Computed values

GAM predicts that cubic TaMnCoAl (space group F-43m, cubic) has a bulk elastic modulus of 207 GPa.

r²SCANh gives PSeSN3Cl2 (space group P-1) (on the lattice of VSeSN3Cl2) a theoretical Eg (direct) of 1.021 eV.

r2SCAN predicts that orthorhombic NiFeCo6 (space group Cmmm, orthorhombic) has an atomic volume of 11 Å³/atom.

r2SCAN predicts that monoclinic MgCd2Hg2Te5 (space group C2/m, monoclinic) has an atomic volume of 28 Å³/atom.